Within rVV10, WMo2S4Te2 in Cm (+1% uniaxial strain along [010]) is found to have a lowest zone-centre optic mode frequency (negative when imaginary) of 84.30 cm⁻¹.
Within hybrid DFT (HSE06), BaCo₂F₆ in P3̄1m, trigonal (+1.6% uniaxial strain along [11-20]) is found to have a lowest zone-centre optic mode frequency (negative when imaginary) of 82.33 cm⁻¹.
Within DFT (r2SCAN), Cu4SO3 in I-42m is found to have a cell volume per atom of 12.3 Å³/atom.
Within PET-MAD-S 1.6 (machine-learned potential), ZnHfN₂ in P3m1, trigonal (+4.5% uniaxial strain along [0001]) is found to have a cell volume per atom of 12.3 Å³/atom.
Within DFT (r2SCAN), W₂Nb in Cmcm, orthorhombic (-1.2% biaxial strain in the (100) plane) is found to have an a of 3.231 Å, a unit-cell edge length b of 13.48 Å, a cell parameter along the c axis of 4.480 Å, a theoretical density of 15.68 g/cc, a ⟨dNN⟩ of 2.727 Å and a min. Nb–1NN distance of 2.762 Å.
WV₂Si₆ in C222, orthorhombic was studied in PET-OMAD-S (machine-learned potential) (remark: without LO-TO splitting), where its highest-frequency Γ mode without LO–TO splitting equals 435 cm⁻¹.
Within DD-RSH-CAM, In₂Al₂PAs₃ in P3m1, trigonal (-2.4% biaxial strain in the (10-10) plane) is found to have a theoretical energy gap of 1.73 eV.
Within WC, InGaAl₂Sb₄ in Cm, monoclinic is found to have an electron effective mass m* of 0.04 m0.